4H-Ge, relaxed from P63/mmc by RPBE → bulk modulus K 54 GPa; vs experiment: Ge (Fd-3m): bulk modulus = 77.2 GPa (isothermal)
Mn2Sr2O5 [Pbam, #55], NM calculation by DFT-r2SCAN (remark: doubtful: it includes the strain energy of another functional's geometry) → total energy relative to the ferromagnetically initialized calculation 2345 meV per Mn atom